Simulation summary

Compound; Symmetry; Theory; Result
SrSc2Te4; No. 62; r2SCAN+rVV10; magnetization M 0.00 μB/atom
Ni8Ir18Au; Immm; DFT (r2SCAN); cell volume per atom 13.3 Å³/atom